Computed values

[r2SCAN] AsO4P (space group Cmcm, no. 63): average high-frequency dielectric constant = 3.369, n_avg (long-wavelength limit, mean over directions) = 1.836
[r2SCAN] K2HgBrCl3 (space group Cm): average high-frequency dielectric constant = 2.989, n_avg (long-wavelength limit, mean over directions) = 1.729
[PBEsol] H4KNa3Pt2 (space group P-4m2, no. 115) (remark: doubtful): average high-frequency dielectric constant = 4.522, n_avg (long-wavelength limit, mean over directions) = 2.127
[r²SCAN+D3(BJ)-ATM] InO3Y (space group P6_3cm, no. 185): average high-frequency dielectric constant = 4.053, n_avg (long-wavelength limit, mean over directions) = 2.013, n_e − n_o = 0.028
[PBEsol] Au2Cs2Te4Th (space group C2/m, no. 12) (remark: doubtful): average high-frequency dielectric constant = 7.605, n_avg (long-wavelength limit, mean over directions) = 2.758
[PBEsol] BrCl3Cs2F2Se (space group Fmm2, no. 42): average high-frequency dielectric constant = 3.199, n_avg (long-wavelength limit, mean over directions) = 1.788
[PBEsol] CsLiSe (space group P4/nmm, no. 129): average high-frequency dielectric constant = 4.597, n_avg (long-wavelength limit, mean over directions) = 2.144, n_e − n_o = -0.074
[r²SCAN+D3(BJ)] LaO2SeY (space group I4mm, no. 107): average high-frequency dielectric constant = 5.604, n_avg (long-wavelength limit, mean over directions) = 2.367, n_e − n_o = -0.188
[r2SCAN] BGa3P4 (space group R3m, no. 160), +1% uniaxial deformation along [0001] (remark: doubtful): average high-frequency dielectric constant = 9.610, n_avg (long-wavelength limit, mean over directions) = 3.100
[EV93] KRhSe2 (space group P-3m1) (remark: doubtful): average high-frequency dielectric constant = 10.28, n_avg (long-wavelength limit, mean over directions) = 3.207
[r2SCAN] CdPbSe2Te2Zn2 (space group Cm, no. 8): average high-frequency dielectric constant = 8.787, n_avg (long-wavelength limit, mean over directions) = 2.964
[HLE16] LuInP2O8 (space group I-4m2): average high-frequency dielectric constant = 2.943, n_avg (long-wavelength limit, mean over directions) = 1.715, n_e − n_o = 0.097